Computed values

monoclinic CoAu2CuBi2 [C2/m] by GGA-PBEsol => density 13.47 g/cm³, mean distance to the nearest neighbour 2.671 Å, lattice constant a 6.034 Å, lattice constant b 12.64 Å, lattice constant c 4.160 Å, β of the conventional cell 133.5 °
Hf2FeCo6 [C2/m], +2% biaxial strain in the (010) plane by r²SCAN => magnetic moment 1.17 μB per atom
monoclinic MoZr5N5 [C2/m], cell parameters taken from HfZr5N5 by GGA-PBEsol => density of states within about 0.4 eV of the Fermi level 0.517 states/eV per atom
monoclinic VZnCd2In3 [C2/m] by HSE => density of states within about 0.2 eV of the Fermi level 0.290 states/eV per atom